r2SCAN+rVV10 shifted to the HSE06 gap predicts that Ca2MnSb2 [Cmc21] has an a-axis refractive index at 589 nm of 4.35, a n$_b$(589 nm) of 4.15 and a refractive index along the c axis at 589 nm of 4.36. r2SCAN shifted to the HSE06 gap gives Na$_3$DyBi$_2$S$_6$ [C2/m] a refractive index at 589 nm normal to the ab plane of 2.67, an a-axis refractive index at 589 nm of 2.95 and a n$_b$(589 nm) of 2.96. r2SCAN+rVV10 shifted to the HSE06 gap predicts that C10H6O6 [C2/c] has a RI at 589 nm (38° from the c axis) of 1.58, a n$_b$(589 nm) of 1.91 and a refractive index at 589 nm in a direction 31° from the a axis of 2.21. r2SCAN+rVV10 shifted to the HSE06 gap gives C16H14N2O5 [P-1] a RI at 589 nm (18° from the c axis) of 4.19, a refractive index at 589 nm in a direction 18° from the a axis of 1.59 and a real part of the refractive index at 589 nm with the electric field 21° off the b axis of 3.14. r2SCAN+rVV10 shifted to the HSE06 gap predicts that Hg2SiTe4 [I-42m] has a n$_{⊥c}$ (λ = 589 nm) of 3.77 and a refractive index along the c axis at 589 nm of 3.85. r2SCAN shifted to the HSE06 gap predicts that RbKRuO$_4$ [P2$_1$/m] has a real part of the refractive index at 589 nm with the electric field 6° off the b axis of 1.83, a RI at 589 nm (4° from the c axis) of 1.86 and a refractive index at 589 nm nearly normal to the bc plane of 1.88. r2SCAN+U shifted to the HSE06 gap predicts that SrCo3(P2O7)2 [P21/c] has a n$_b$(589 nm) of 1.70, a refractive index at 589 nm in a direction 35° from the a axis of 1.70 and a RI at 589 nm (13° from the c axis) of 1.72. r2SCAN+rVV10 shifted to the HSE06 gap predicts that BaZnCl$_4$ [Pbcn] has an a-axis refractive index at 589 nm of 1.75, a n$_b$(589 nm) of 1.76 and a refractive index along the c axis at 589 nm of 1.75. r2SCAN shifted to the HSE06 gap gives Ag$_2$MgSiS$_4$ [I-4] a n$_{⊥c}$ (λ = 589 nm) of 2.39 and a refractive index along the c axis at 589 nm of 2.32. r2SCAN+rVV10 shifted to the HSE06 gap predicts that C5H9LiO2 [P21/c] has a refractive index at 589 nm in a direction 43° from the a axis of 1.51, a RI at 589 nm (37° from the c axis) of 1.55 and a n$_b$(589 nm) of 1.58. r2SCAN+rVV10 shifted to the HSE06 gap gives (NH$_4$)$_2$H$_2$P$_2$O$_6$ [Pccn] an a-axis refractive index at 589 nm of 1.55, a n$_b$(589 nm) of 1.56 and a refractive index along the c axis at 589 nm of 1.56. r2SCAN shifted to the HSE06 gap predicts that Ca$_5$Si$_2$N$_6$ [C2/c] has a refractive index at 589 nm normal to the ab plane of 2.19, a n$_b$(589 nm) of 2.23 and an a-axis refractive index at 589 nm of 2.25.